Simulation summary

Crystal; Case; Method; Remark; Bulk-referenced ionization potential on the side with the higher vacuum level [eV]; IE from the bulk valence band edge (lower-E_vac face) [eV]
nonpolar o-phase (Pbcn) Hf₀.₅Zr₀.₅O₂ (010) film with 2 layers of metal ions and vacuum on both sides; clean slab, Hf and Zr on alternating planes, indexed to a 4.9 × 5.7 × 5.2 Å bulk cell; one-shot HSE06 on r2SCAN+rVV10 orbitals and geometries; "this method missed its lab check; it may have no barrier to the lower form; only metastable; the k-mesh can miss a band edge"; 6.49; 6.21